Computed values

Compound, Space group, Functional, Density of states within about 0.2 eV of the Fermi level [states/eV per atom]
TiNb₃W₃Al, R3, r²SCAN, 0.553